Computed values

## Y8Te3 [C2/m], biaxially strained by +2% in the (100) plane
GGA-PBEsol results
density of electronic states g(E) within roughly 0.4 eV on either side of the Fermi level: 1.103 states/eV per atom
ΔE vs. the undeformed cell: 6.976 meV per atom
mean in-plane stress σ∥ (positive = tensile): 1.900 GPa